Simulation summary

crystal	space group	theory	result
Zr6Mn7	R-3m	MACE-MPA-0 (machine-learned potential)	elastic modulus C44 22.55 GPa; ν (Hill average) 0.382; longitudinal wave speed cL in a polycrystal 4.222 km/s; speed of sound (shear waves, polycrystal) 1.847 km/s; θD^el 244.3 K
Sc₄Y₄As₄Bi₃Sb	R3m	PET-OMat-S (machine-learned potential)	elastic modulus C44 49.61 GPa; frequency of the highest optical mode at Γ in the computed cell 219.1 cm^-1; ΔE_mix vs. R3m ScYAsSb and R3m ScYAsBi 1.344 meV/atom; ν (Hill average) 0.273; longitudinal wave speed cL in a polycrystal 4.179 km/s; speed of sound (shear waves, polycrystal) 2.334 km/s
Nb₂V₃Mo₂	R3̄m	SevenNet-0 (machine-learned potential)	elastic modulus C44 34.87 GPa; ν (Hill average) 0.423; longitudinal wave speed cL in a polycrystal 5.451 km/s; speed of sound (shear waves, polycrystal) 1.989 km/s; θD^el 269.0 K
Mg₄PdAu₂	R3̄m	PET-OMAD-S (machine-learned potential)	elastic modulus C44 31.93 GPa; ν (Hill average) 0.309; longitudinal wave speed cL in a polycrystal 3.859 km/s; speed of sound (shear waves, polycrystal) 2.027 km/s; θD^el 255.8 K